DFT results

ZnIn₂S₄, neutral Zn vacancy in a sheet, 28-atom cell by HSEsol (remark: doubtful) → electron affinity χ 7.28 eV
(100)-oriented orthorhombic In₃PAsSb surface (space group Imm2, orthorhombic), 4.4 Å film by PBE → electron affinity χ 3.81 eV
rhombohedral Sb2Te3 (space group R-3m), sheet, 3 layers by PBE+D3(BJ) → electron affinity χ 4.29 eV
rutile HfO2 (space group P42/mnm), (001) surface, 8.0 Å film by HSE06@PBE → electron affinity χ 1.66 eV; vs measured: HfO2 (phase not stated): electron affinity = 2.7 eV
(010)-oriented monoclinic CuGaSSe surface (space group Cc, monoclinic), 7.8 Å film by r2SCAN → electron affinity χ 3.97 eV
trigonal CaPb₃I₈ (space group P3̄m1, trigonal), nanosheet, 1 layer by HSE06@PBE → electron affinity χ 3.35 eV
(110)-oriented c-BP surface, 6.4 Å film by HSE06@PBE → electron affinity χ 4.78 eV
(110)-oriented zinc-blende AlP surface (space group F4̄3m, cubic), 11.7 Å film by PBE → electron affinity χ 4.45 eV
LiNbO3 (space group C2/c), (001) surface, 4.9 Å film by PBEsol → electron affinity χ 3.38 eV; vs measured: LiNbO3 (R3c): electron affinity = 1.5 eV
(112̄0)-oriented trigonal Ga₂NAs surface (space group P3m1, trigonal), 7.1 Å film by PBEsol → electron affinity χ 4.37 eV
beta-Si3N4 (space group P63/m), (0001) surface, 7.3 Å film by HSE03 → electron affinity χ 3.49 eV; vs measured: Si3N4 (amorphous): electron affinity = 2.1 eV
(100)-oriented tetragonal AlVO₄ surface (space group I4̄m2, tetragonal), 5.5 Å film by PBEsol+U → electron affinity χ 6.11 eV
TiO, (112̄0) thin film, about 8 Å thick, with Si for the outermost Ti by PBE → electron affinity χ 3.93 eV
monoclinic SnGeSeTe (space group P2₁/m, monoclinic), nanosheet, 4 layers by HSE06@PBE → electron affinity χ 3.82 eV
(010)-oriented cotunnite-type PbF₂ surface, 3.9 Å film by r2SCAN → electron affinity χ 1.85 eV
rhombohedral MgGeSi₂O₆ (space group R3, rhombohedral), nanosheet, 2 layers by HSE06@PBE (remark: doubtful) → electron affinity χ 0.83 eV